DFT results

1. NbMoRuC in P-6m2: GGA-PBEsol lowest optical phonon frequency at Γ (imaginary shown as negative) 58.96 1/cm, ρ_ab (phonon-limited, 300 K) 30.84 μΩ cm, e-ph resistivity at 300 K (I ∥ c) 53.84 μΩ cm, EPC constant λ 0.729, conduction-electron mean free path at 300 K 2.917 nm
2. Ag2CdZr in Fm-3m, #225: GGA-PBEsol mean atomic volume 18.4 Å³ per atom